Relaxed structures from a DFT study of these cases:
- trimethylgallium adsorbed on a full inhibitor layer of butanethiol (bound by BuSH + OH* → C4H9S* + H2O; 3.3 per nm²) on amorphous HfO2 with 6.7 OH per nm²
- the reaction O-H* + GaMe3 → O-GaMe2* + CH4 (GaMe3 = trimethylgallium) at a full inhibitor layer of butanethiol (bound by BuSH + OH* → C4H9S* + H2O; 3.3 per nm²) on amorphous HfO2 with 6.7 OH per nm²
- the reaction [C4H9S]* + GaMe3 → Me* + [C4H9S]GaMe2 (GaMe3 = trimethylgallium) at a full inhibitor layer of butanethiol (bound by BuSH + OH* → C4H9S* + H2O; 3.3 per nm²) on amorphous HfO2 with 6.7 OH per nm²
- trimethylgallium adsorbed on a full inhibitor layer of butanethiol (bound by BuSH + OH* → C4H9S* + H2O; 3.3 per nm²), less one molecule per cell, on amorphous HfO2 with 6.7 OH per nm²
- the reaction O-H* + GaMe3 → O-GaMe2* + CH4 (GaMe3 = trimethylgallium) at a full inhibitor layer of butanethiol (bound by BuSH + OH* → C4H9S* + H2O; 3.3 per nm²), less one molecule per cell, on amorphous HfO2 with 6.7 OH per nm²
- the reaction [C4H9S]* + GaMe3 → Me* + [C4H9S]GaMe2 (GaMe3 = trimethylgallium) at a full inhibitor layer of butanethiol (bound by BuSH + OH* → C4H9S* + H2O; 3.3 per nm²), less one molecule per cell, on amorphous HfO2 with 6.7 OH per nm²

They can include metastable forms and reference structures, such as a clean host or a free molecule. Learned potentials proposed many of the starting structures, and made any amorphous part.

A slab (C19GaH55Hf28O59S4), relaxed in r2SCAN+rVV10 with the first 49 atoms held:
166
Lattice="11.0452 0 0 -0.3012 10.8186 0 0 0 30" pbc="T T F"
H 3.936 6.808 6
O 4.147 7.473 6.655
H 0.503 1.544 7.021
H 2.618 3.776 7.005
O 1.034 0.885 7.479
O 1.971 3.436 7.627
H 6.892 8.544 7.691
O 1.544 9.102 7.87
O 9.528 8.735 8.066
Hf 3.057 7.979 8.209
H 4.377 10.627 8.22
O 2.018 6.307 8.3
O 4.565 9.685 8.312
O 6.901 8.257 8.61
Hf -0.088 9.996 8.559
O 10.165 4.413 8.75
Hf 2.333 1.742 8.914
O 4.261 1.958 8.916
Hf 1.026 4.792 8.981
H 6.879 6.044 8.958
O 9.872 0.572 9.287
O 6.962 5.309 9.578
O 7.571 2.533 9.751
Hf 8.725 8.243 9.782
O 1.72 0.124 9.932
Hf 5.617 9.168 10.042
O 1.548 3.061 10.13
Hf 8.717 4.309 10.109
O 3.958 7.954 10.117
Hf 5.618 2.347 10.356
O 9.403 6.454 10.389
O 10.53 9.066 10.431
O 5.564 0.263 10.567
Hf 8.797 1.012 10.78
O 7.66 9.826 10.836
O 0.983 5.385 10.872
O 5.046 4.194 10.951
O 6.887 7.56 10.973
O 9.74 2.813 11.216
Hf 6.206 5.764 11.69
O 1.466 8.172 11.661
Hf 0.733 10.249 11.7
Hf -0.152 6.857 11.828
Hf 0.517 3.438 11.92
O 7.726 4.499 11.956
O 4.279 2.079 12.061
O 6.846 1.814 12.203
Hf 3.387 7.977 12.179
O 5.192 9.052 12.168
O 9.989 0.167 12.255
O 1.008 1.483 12.349
O 4.178 6.169 12.373
O 10.277 5.026 12.594
O 2.823 10.225 12.557
Hf 5.186 0.342 12.658
Hf 7.371 8.697 12.736
Hf 4.034 3.966 12.82
O 9.373 8.104 12.767
O 2.046 4.121 13.14
O 6.807 6.86 13.39
O 6.696 10.443 13.546
Hf 7.4 3.2 13.594
O 5.794 4.401 13.611
O 0.463 9.842 13.771
O 0.311 6.871 13.923
Hf 10.776 1.069 13.984
O -0.028 3.151 14.22
O 8.852 1.813 14.27
O 2.923 8.151 14.3
O 3.803 2.743 14.507
O 4.492 0.203 14.605
Hf 10.293 5.128 14.578
Hf 2.339 10.218 14.648
Hf 10.09 8.587 14.713
O 8.288 4.754 14.809
O 7.916 8.635 14.901
O 1.574 1.192 15.007
O 6.499 1.962 15.049
Hf 1.947 3.337 15.103
H 4.875 7.495 15.116
Hf 7.863 0.296 15.16
O 3.317 5.173 15.286
Hf 7.453 6.625 15.278
O 9.55 10.532 15.308
Hf 1.963 6.782 15.513
O 0.83 5 15.815
O 9.484 6.793 15.78
O 5.449 7.052 15.762
Hf 4.645 1.771 16.025
O 0.559 8.261 16.146
H 6.305 3.67 16.593
O 5.365 3.611 16.799
O 2.869 2.756 16.901
Hf 4.422 5.581 16.934
S 3.005 10.513 17.144
O 2.997 6.917 17.162
S 6.654 0.42 17.394
H 1.16 0.748 17.365
Ga 10.468 7.476 17.538
H 2.939 3.345 17.697
H 5.159 9.174 17.698
H 8.972 9.617 17.665
S 6.927 6.11 17.764
C 1.764 0.125 18.027
H 6.888 8.992 18.023
H 8.885 4.759 18.058
H -0.034 5.01 18.116
C 6.019 9.622 18.195
H 0.95 9.993 18.169
H 7.418 3.802 18.294
C 9.414 8.901 18.356
C 7.897 4.759 18.52
C 0.138 5.984 18.568
H 1.214 6.103 18.684
H 8.631 8.459 18.974
H 10.078 9.462 19.016
H 2.436 1.804 19.175
S 3.609 4.736 19.192
C 2.004 0.818 19.355
H 4.394 2.448 19.364
H 2.273 8.344 19.437
H 10.991 1.438 19.513
H 5.721 3.579 19.514
H 10.731 6.012 19.562
C 5.757 9.805 19.677
C 4.692 3.396 19.823
H 4.864 10.429 19.8
H 2.73 0.252 19.948
H 4.722 7.933 19.949
C 7.995 4.953 20.024
H 6.589 10.357 20.131
C 0.715 0.989 20.153
H 8.515 5.893 20.238
H 6.442 7.845 20.242
H 9.74 3.73 20.346
H 0.334 0.006 20.448
H 8.223 2.851 20.409
H 6.986 5.064 20.438
C 1.886 8.223 20.449
H 0.799 8.306 20.444
C 5.561 8.476 20.398
C 8.707 3.79 20.706
H 2.171 7.238 20.815
H 1.234 2.863 21.107
H 2.3 8.991 21.099
C 4.592 3.295 21.337
C 0.925 1.853 21.389
H 4.852 1.168 21.451
H 6.35 2.064 21.563
H 3.538 3.265 21.628
H 5.004 4.206 21.787
C 5.304 2.064 21.889
C 5.324 8.669 21.889
H 1.706 1.432 22.029
H 0.014 1.933 21.984
H 4.455 9.306 22.07
C 8.686 3.933 22.222
H 5.148 7.717 22.393
H 6.185 9.148 22.363
H 9.217 4.834 22.536
H 7.66 4.008 22.589
H 9.154 3.081 22.716
C 5.233 1.981 23.407
H 4.195 1.95 23.747
H 5.736 1.088 23.783
H 5.704 2.851 23.872

A slab (C18GaH51Hf28O59S4), relaxed in r2SCAN+rVV10 with the first 49 atoms held:
161
Lattice="11.0452 0 0 -0.3012 10.8186 0 0 0 30" pbc="T T F"
H 3.936 6.808 6
O 4.147 7.473 6.655
H 0.503 1.544 7.021
H 2.618 3.776 7.005
O 1.034 0.885 7.479
O 1.971 3.436 7.627
H 6.892 8.544 7.691
O 1.544 9.102 7.87
O 9.528 8.735 8.066
Hf 3.057 7.979 8.209
H 4.377 10.627 8.22
O 2.018 6.307 8.3
O 4.565 9.685 8.312
O 6.901 8.257 8.61
Hf -0.088 9.996 8.559
O 10.165 4.413 8.75
Hf 2.333 1.742 8.914
O 4.261 1.958 8.916
Hf 1.026 4.792 8.981
H 6.879 6.044 8.958
O 9.872 0.572 9.287
O 6.962 5.309 9.578
O 7.571 2.533 9.751
Hf 8.725 8.243 9.782
O 1.72 0.124 9.932
Hf 5.617 9.168 10.042
O 1.548 3.061 10.13
Hf 8.717 4.309 10.109
O 3.958 7.954 10.117
Hf 5.618 2.347 10.356
O 9.403 6.454 10.389
O 10.53 9.066 10.431
O 5.564 0.263 10.567
Hf 8.797 1.012 10.78
O 7.66 9.826 10.836
O 0.983 5.385 10.872
O 5.046 4.194 10.951
O 6.887 7.56 10.973
O 9.74 2.813 11.216
Hf 6.206 5.764 11.69
O 1.466 8.172 11.661
Hf 0.733 10.249 11.7
Hf -0.152 6.857 11.828
Hf 0.517 3.438 11.92
O 7.726 4.499 11.956
O 4.279 2.079 12.061
O 6.846 1.814 12.203
Hf 3.387 7.977 12.179
O 5.192 9.052 12.168
O 9.987 0.167 12.256
O 1.006 1.483 12.346
O 4.179 6.169 12.376
O 10.278 5.027 12.596
O 2.824 10.224 12.556
Hf 5.185 0.342 12.66
Hf 7.369 8.697 12.736
Hf 4.034 3.965 12.821
O 9.372 8.103 12.768
O 2.047 4.12 13.141
O 6.806 6.861 13.392
O 6.693 10.441 13.549
Hf 7.401 3.2 13.591
O 5.795 4.399 13.61
O 0.461 9.843 13.769
O 0.311 6.87 13.926
Hf 10.774 1.069 13.983
O -0.028 3.152 14.221
O 8.851 1.814 14.273
O 2.924 8.148 14.299
O 3.805 2.742 14.508
O 4.491 0.198 14.61
Hf 10.295 5.128 14.581
Hf 2.335 10.213 14.649
Hf 10.087 8.588 14.712
O 8.291 4.757 14.81
O 7.916 8.634 14.903
O 1.574 1.194 15.001
O 6.495 1.959 15.042
Hf 1.948 3.336 15.104
H 4.877 7.464 15.101
Hf 7.86 0.298 15.162
O 3.316 5.17 15.287
Hf 7.458 6.625 15.283
O 9.548 10.532 15.308
Hf 1.964 6.781 15.515
O 0.828 4.998 15.824
O 9.491 6.795 15.791
O 5.449 7.031 15.757
Hf 4.647 1.768 16.027
O 0.567 8.274 16.136
H 6.315 3.673 16.602
O 5.374 3.608 16.8
O 2.874 2.756 16.902
Hf 4.418 5.57 16.94
S 2.971 10.512 17.143
O 2.995 6.91 17.163
H 1.218 0.904 17.331
S 6.656 0.421 17.404
Ga 10.487 7.51 17.539
H 5.175 9.148 17.493
H 2.938 3.334 17.708
H 9.017 9.685 17.717
S 6.926 6.123 17.765
C 1.718 0.18 17.973
H 0.808 10.094 18.008
H 8.935 4.866 18.128
H 6.835 8.991 18.077
C 5.938 9.604 18.124
H 0.267 5.127 18.194
H 7.508 3.842 18.326
C 9.398 8.901 18.37
C 7.933 4.823 18.559
C 0.213 6.111 18.653
H 1.232 6.405 18.913
H 8.571 8.426 18.899
H 10.032 9.378 19.121
S 3.613 4.713 19.197
H 2.602 1.616 19.297
H 0.097 1.876 19.297
H 4.453 2.439 19.308
C 1.931 0.755 19.361
H 4.139 8.042 19.425
H 5.75 3.595 19.499
C 5.437 9.748 19.547
H 10.672 6.057 19.573
H 4.627 10.486 19.56
C 4.725 3.38 19.797
H 2.421 0.016 20.006
C 0.616 1.205 19.992
H 11.003 0.342 20.13
C 7.975 5.039 20.063
H 5.72 7.679 20.081
C 4.917 8.424 20.095
H 6.236 10.145 20.184
H 8.425 6.015 20.276
H 6.95 5.091 20.446
H 8.335 2.964 20.495
H 9.787 3.945 20.461
C 8.741 3.94 20.788
H 1.357 2.858 21.177
C 0.828 1.913 21.323
C 4.624 3.229 21.307
H 4.992 1.116 21.355
H 6.441 2.084 21.508
C 4.363 8.56 21.506
H 3.541 9.282 21.535
H 3.571 3.137 21.592
C 5.393 2.019 21.825
H 10.923 2.133 21.812
H 4.987 4.146 21.787
H 3.982 7.606 21.873
H 1.42 1.297 22.005
H 5.131 8.909 22.202
C 8.66 4.107 22.299
H 7.62 4.096 22.632
H 9.099 5.057 22.61
H 9.186 3.309 22.826
C 5.317 1.883 23.339
H 5.862 1.006 23.69
H 4.28 1.786 23.668
H 5.738 2.76 23.836

A slab (C16H46Hf28O59S4), relaxed in r2SCAN+rVV10 with the first 49 atoms held:
153
Lattice="11.0452 0 0 -0.3012 10.8186 0 0 0 30" pbc="T T F"
H 3.936 6.808 6
O 4.147 7.473 6.655
H 0.503 1.544 7.021
H 2.618 3.776 7.005
O 1.034 0.885 7.479
O 1.971 3.436 7.627
H 6.892 8.544 7.691
O 1.544 9.102 7.87
O 9.528 8.735 8.066
Hf 3.057 7.979 8.209
H 4.377 10.627 8.22
O 2.018 6.307 8.3
O 4.565 9.685 8.312
O 6.901 8.257 8.61
Hf -0.088 9.996 8.559
O 10.165 4.413 8.75
Hf 2.333 1.742 8.914
O 4.261 1.958 8.916
Hf 1.026 4.792 8.981
H 6.879 6.044 8.958
O 9.872 0.572 9.287
O 6.962 5.309 9.578
O 7.571 2.533 9.751
Hf 8.725 8.243 9.782
O 1.72 0.124 9.932
Hf 5.617 9.168 10.042
O 1.548 3.061 10.13
Hf 8.717 4.309 10.109
O 3.958 7.954 10.117
Hf 5.618 2.347 10.356
O 9.403 6.454 10.389
O 10.53 9.066 10.431
O 5.564 0.263 10.567
Hf 8.797 1.012 10.78
O 7.66 9.826 10.836
O 0.983 5.385 10.872
O 5.046 4.194 10.951
O 6.887 7.56 10.973
O 9.74 2.813 11.216
Hf 6.206 5.764 11.69
O 1.466 8.172 11.661
Hf 0.733 10.249 11.7
Hf -0.152 6.857 11.828
Hf 0.517 3.438 11.92
O 7.726 4.499 11.956
O 4.279 2.079 12.061
O 6.846 1.814 12.203
Hf 3.387 7.977 12.179
O 5.192 9.052 12.168
O 9.965 0.187 12.263
O 1.004 1.499 12.356
O 4.175 6.149 12.358
O 10.278 5.03 12.601
O 2.804 10.185 12.592
Hf 5.129 0.315 12.682
Hf 7.374 8.717 12.737
Hf 4.023 3.961 12.801
O 9.394 8.115 12.798
O 2.04 4.135 13.189
O 6.809 6.876 13.401
O 6.657 10.45 13.547
Hf 7.378 3.184 13.597
O 5.772 4.39 13.616
O 0.426 9.897 13.712
O 0.398 6.841 13.901
Hf 10.774 1.072 13.991
O 8.835 1.795 14.287
O -0.03 3.14 14.252
O 3.045 8.065 14.267
O 3.788 2.768 14.536
Hf 10.279 5.122 14.581
O 4.422 0.152 14.65
Hf 10.132 8.611 14.739
Hf 2.227 10.079 14.745
O 8.276 4.748 14.798
O 7.898 8.706 14.915
O 6.457 1.928 15.046
O 1.573 1.166 15.051
Hf 1.929 3.314 15.143
Hf 7.874 0.26 15.162
H 4.894 7.52 15.205
Hf 7.511 6.663 15.268
O 3.304 5.211 15.433
Hf 1.888 6.817 15.405
O 9.574 10.536 15.354
O 9.524 6.83 15.599
O 0.818 5.019 15.846
O 5.486 7.084 15.847
O 0.914 8.589 15.815
Hf 4.621 1.705 16
H 6.311 3.606 16.674
O 5.356 3.6 16.813
O 2.868 2.702 16.946
Hf 4.543 5.534 16.915
O 3.007 7.058 17.155
S 3.044 10.437 17.238
H 1.077 0.39 17.313
H 9.184 4.825 17.329
S 6.747 0.485 17.436
H 7.909 3.644 17.622
H 3.057 7.907 17.619
H 5.626 9.056 17.62
H 2.971 3.27 17.738
S 7.136 5.96 17.742
C 8.337 4.587 17.976
C 1.764 0.032 18.081
H 0.816 8.811 18.137
C 6.277 9.667 18.248
H 7.268 9.205 18.26
H 9.912 10.367 18.497
H 10.706 3.583 18.732
H 1.968 0.864 18.754
C 0.869 9.662 18.819
H 9.472 2.386 19.097
H 9.696 7.971 19.144
S 3.649 5.009 19.19
H 5.46 3.392 19.281
C 10.508 9.971 19.329
C 9.91 3.329 19.443
C 8.839 4.42 19.398
H 4.827 7.813 19.543
H 4.768 10.33 19.612
H 1.518 9.369 19.654
C 5.709 9.772 19.651
H 3.923 1.484 19.817
H 9.253 5.369 19.754
C 9.82 8.742 19.91
C 4.944 4.005 20.025
H 2.567 2.559 20.114
H 8.01 4.161 20.065
H 10.55 10.77 20.08
C 5.449 8.389 20.239
H 6.392 7.836 20.317
H 8.829 8.982 20.303
H 6.393 10.341 20.291
H 5.666 4.714 20.436
C 3.413 2.061 20.599
H 10.406 8.309 20.725
H 0.206 2.342 20.834
C 10.511 3.144 20.829
C 4.366 3.126 21.122
H -0.035 4.057 21.164
H 2.224 0.376 21.292
H 3.796 8.961 21.512
H 5.203 2.64 21.64
H 9.741 2.892 21.563
C 4.754 8.441 21.591
C 2.909 1.129 21.69
H 3.854 3.748 21.865
H 4.556 7.438 21.972
H 3.736 0.602 22.172
H 5.36 8.971 22.331
H 2.376 1.687 22.464

A slab (C13H40Hf28O59S3), relaxed in r2SCAN+rVV10 with the first 49 atoms held:
143
Lattice="11.0452 0 0 -0.3012 10.8186 0 0 0 30" pbc="T T F"
H 3.936 6.808 6
O 4.147 7.473 6.655
H 0.503 1.544 7.021
H 2.618 3.776 7.005
O 1.034 0.885 7.479
O 1.971 3.436 7.627
H 6.892 8.544 7.691
O 1.544 9.102 7.87
O 9.528 8.735 8.066
Hf 3.057 7.979 8.209
H 4.377 10.627 8.22
O 2.018 6.307 8.3
O 4.565 9.685 8.312
O 6.901 8.257 8.61
Hf -0.088 9.996 8.559
O 10.165 4.413 8.75
Hf 2.333 1.742 8.914
O 4.261 1.958 8.916
Hf 1.026 4.792 8.981
H 6.879 6.044 8.958
O 9.872 0.572 9.287
O 6.962 5.309 9.578
O 7.571 2.533 9.751
Hf 8.725 8.243 9.782
O 1.72 0.124 9.932
Hf 5.617 9.168 10.042
O 1.548 3.061 10.13
Hf 8.717 4.309 10.109
O 3.958 7.954 10.117
Hf 5.618 2.347 10.356
O 9.403 6.454 10.389
O 10.53 9.066 10.431
O 5.564 0.263 10.567
Hf 8.797 1.012 10.78
O 7.66 9.826 10.836
O 0.983 5.385 10.872
O 5.046 4.194 10.951
O 6.887 7.56 10.973
O 9.74 2.813 11.216
Hf 6.206 5.764 11.69
O 1.466 8.172 11.661
Hf 0.733 10.249 11.7
Hf -0.152 6.857 11.828
Hf 0.517 3.438 11.92
O 7.726 4.499 11.956
O 4.279 2.079 12.061
O 6.846 1.814 12.203
Hf 3.387 7.977 12.179
O 5.192 9.052 12.168
O 9.976 0.192 12.259
O 1.012 1.501 12.363
O 4.183 6.151 12.358
O 10.275 5.038 12.61
O 2.804 10.19 12.596
Hf 5.134 0.315 12.685
Hf 7.376 8.702 12.738
Hf 4.04 3.967 12.806
O 9.399 8.123 12.804
O 2.047 4.117 13.162
O 6.814 6.863 13.404
O 6.676 10.444 13.517
Hf 7.403 3.175 13.582
O 5.791 4.372 13.614
O 0.437 9.91 13.721
O 0.387 6.848 13.914
Hf 10.784 1.075 13.996
O -0.031 3.154 14.227
O 8.851 1.784 14.295
O 3.031 8.08 14.265
O 3.804 2.767 14.541
Hf 10.259 5.136 14.596
O 4.433 0.127 14.659
Hf 10.135 8.601 14.749
O 8.263 4.732 14.842
Hf 2.228 10.08 14.757
O 7.877 8.701 14.926
O 6.471 1.871 14.978
Hf 7.888 0.22 15.145
O 1.566 1.206 15.09
Hf 1.924 3.354 15.092
H 4.83 7.261 15.135
O 3.261 5.22 15.295
Hf 7.47 6.643 15.293
Hf 1.897 6.809 15.402
O 9.585 10.522 15.352
O 9.503 6.832 15.614
O 5.417 6.879 15.811
O 0.926 8.606 15.826
O 0.795 5.008 15.852
Hf 4.691 1.711 15.965
H 6.511 3.563 16.647
O 5.561 3.515 16.794
O 3.082 3.054 16.924
Hf 4.462 5.281 16.917
O 2.972 6.926 17.169
S 3.038 10.592 17.267
S 6.765 0.447 17.414
H 1.198 0.83 17.444
H 8.33 4.053 17.436
H 5.458 9.092 17.605
H 2.737 2.891 17.806
S 6.992 6.044 17.776
H 2.947 7.639 17.814
H 0.685 9.174 18.028
C 1.835 0.311 18.164
H 7.115 9.095 18.222
C 6.172 9.644 18.22
C 8.156 4.725 18.285
H 9.887 10.793 18.442
H 9.108 5.223 18.488
C 0.789 9.957 18.784
H 2.144 1.02 18.94
H 8.862 2.207 19.069
C 3.853 4.979 19.059
H 9.533 8.401 19.083
H 2.762 4.893 19.153
H 6.718 3.472 19.262
C 10.447 10.358 19.279
C 7.676 3.946 19.496
H 4.303 4.076 19.491
H 4.355 8.119 19.571
H 1.377 9.539 19.61
C 5.64 9.829 19.63
H 4.816 10.551 19.609
H 4.152 5.814 19.702
C 9.676 9.173 19.846
C 8.68 2.878 19.916
H 10.835 0.329 20.035
H 9.64 3.349 20.157
H 5.947 7.773 20.204
C 5.143 8.517 20.221
H 8.689 9.47 20.206
H 7.49 4.638 20.325
H 6.422 10.258 20.264
H 10.213 8.716 20.681
H 7.224 1.6 20.87
C 8.183 2.069 21.105
H 8.884 1.278 21.377
C 4.603 8.682 21.634
H 3.783 9.405 21.656
H 8.036 2.704 21.981
H 4.228 7.738 22.032
H 5.38 9.045 22.311

A molecule (C6GaH15S), relaxed in r2SCAN+rVV10:
23
C6GaH15S
C 2.559 -2.359 0.304
C 1.455 -1.907 -0.642
C 1.355 -0.391 -0.735
C 0.261 0.103 -1.67
S -1.438 -0.341 -1.135
H 2.384 -1.984 1.315
H 2.619 -3.447 0.359
H 3.534 -1.987 -0.02
H 0.493 -2.308 -0.312
H 1.633 -2.315 -1.643
H 1.193 0.029 0.264
H 2.313 0.013 -1.089
H 0.377 -0.346 -2.659
H 0.315 1.184 -1.797
Ga -1.886 1.157 0.402
C -3.638 0.982 1.239
H -3.534 0.909 2.323
H -4.171 0.103 0.879
H -4.244 1.866 1.03
C -0.579 2.548 0.821
H -0.32 2.495 1.881
H 0.338 2.467 0.239
H -1.019 3.531 0.645

A slab (C15GaH47Hf28O60S3), relaxed in r2SCAN+rVV10 with the first 49 atoms held:
154
Lattice="11.0452 0 0 -0.3012 10.8186 0 0 0 30" pbc="T T F"
H 3.936 6.808 6
O 4.147 7.473 6.655
H 0.503 1.544 7.021
H 2.618 3.776 7.005
O 1.034 0.885 7.479
O 1.971 3.436 7.627
H 6.892 8.544 7.691
O 1.544 9.102 7.87
O 9.528 8.735 8.066
Hf 3.057 7.979 8.209
H 4.377 10.627 8.22
O 2.018 6.307 8.3
O 4.565 9.685 8.312
O 6.901 8.257 8.61
Hf -0.088 9.996 8.559
O 10.165 4.413 8.75
Hf 2.333 1.742 8.914
O 4.261 1.958 8.916
Hf 1.026 4.792 8.981
H 6.879 6.044 8.958
O 9.872 0.572 9.287
O 6.962 5.309 9.578
O 7.571 2.533 9.751
Hf 8.725 8.243 9.782
O 1.72 0.124 9.932
Hf 5.617 9.168 10.042
O 1.548 3.061 10.13
Hf 8.717 4.309 10.109
O 3.958 7.954 10.117
Hf 5.618 2.347 10.356
O 9.403 6.454 10.389
O 10.53 9.066 10.431
O 5.564 0.263 10.567
Hf 8.797 1.012 10.78
O 7.66 9.826 10.836
O 0.983 5.385 10.872
O 5.046 4.194 10.951
O 6.887 7.56 10.973
O 9.74 2.813 11.216
Hf 6.206 5.764 11.69
O 1.466 8.172 11.661
Hf 0.733 10.249 11.7
Hf -0.152 6.857 11.828
Hf 0.517 3.438 11.92
O 7.726 4.499 11.956
O 4.279 2.079 12.061
O 6.846 1.814 12.203
Hf 3.387 7.977 12.179
O 5.192 9.052 12.168
O 9.967 0.188 12.26
O 1.007 1.5 12.361
O 4.177 6.149 12.361
O 10.28 5.031 12.606
O 2.802 10.185 12.59
Hf 5.132 0.315 12.682
Hf 7.375 8.715 12.736
Hf 4.029 3.961 12.808
O 9.396 8.116 12.799
O 2.043 4.125 13.185
O 6.811 6.872 13.396
O 6.661 10.449 13.536
Hf 7.386 3.181 13.594
O 5.779 4.388 13.617
O 0.426 9.899 13.71
O 0.401 6.842 13.904
Hf 10.775 1.072 13.992
O 8.842 1.795 14.29
O -0.027 3.144 14.254
O 3.046 8.07 14.268
O 4.421 0.152 14.646
O 3.796 2.776 14.556
Hf 10.279 5.129 14.588
Hf 10.135 8.61 14.74
Hf 2.224 10.083 14.744
O 8.28 4.744 14.808
O 7.891 8.705 14.915
O 6.465 1.918 15.032
O 1.561 1.168 15.069
Hf 1.925 3.32 15.133
Hf 7.883 0.245 15.155
H 4.859 7.446 15.165
Hf 7.499 6.656 15.265
O 3.297 5.223 15.403
Hf 1.896 6.817 15.406
O 9.579 10.531 15.351
O 9.519 6.833 15.596
O 5.451 7.024 15.815
O 0.918 8.597 15.813
O 0.816 5.019 15.854
Hf 4.655 1.699 15.999
O 5.396 3.572 16.847
H 6.357 3.56 16.781
O 2.944 2.801 16.926
Hf 4.531 5.472 16.925
H 8.103 3.886 17.099
O 2.993 7.059 17.18
S 3.083 10.438 17.23
S 6.762 0.47 17.413
H 1.182 0.536 17.464
H 3.107 7.963 17.519
H 10.311 2.993 17.631
S 7.064 5.97 17.72
H 5.623 9.051 17.677
H 2.651 2.691 17.835
H 9.929 5.428 17.923
C 8.017 4.441 18.041
H 0.795 8.874 18.093
C 1.867 0.053 18.166
H 7.293 9.2 18.245
C 6.306 9.669 18.263
C 10.211 3.413 18.643
C 9.412 4.71 18.57
H 9.972 10.469 18.562
H 1.132 4.324 18.665
H 7.44 3.847 18.752
O 3.919 5.172 18.845
C 0.904 9.674 18.828
H 2.171 0.78 18.922
H 3.218 5.777 19.112
H 9.651 2.669 19.22
H 9.678 8.066 19.191
H 4.527 2.12 19.314
H 1.085 2.684 19.345
C 0.537 3.625 19.26
C 10.569 10.036 19.375
H 9.343 5.166 19.563
H 1.541 9.295 19.636
C 5.808 9.828 19.686
H 4.847 10.353 19.675
H 4.967 7.847 19.804
C 9.844 8.829 19.957
H 10.967 0.001 20.136
H 6.502 10.462 20.248
H 3.043 2.144 20.301
C 4.107 2.391 20.289
H 0.449 4.036 20.267
H 6.62 7.95 20.357
C 5.66 8.477 20.377
H 8.871 9.105 20.369
H 6.659 5.633 20.465
Ga 4.433 4.301 20.708
H 10.426 8.369 20.76
H 4.595 1.748 21.027
H 7.003 3.966 20.956
C 6.313 4.804 21.086
H 2.04 4.982 21.505
H 3.106 6.393 21.476
C 3.057 5.324 21.707
C 5.171 8.608 21.812
H 4.191 9.091 21.85
H 6.391 5.128 22.128
H 5.084 7.633 22.291
H 5.86 9.215 22.404
H 3.219 5.234 22.785
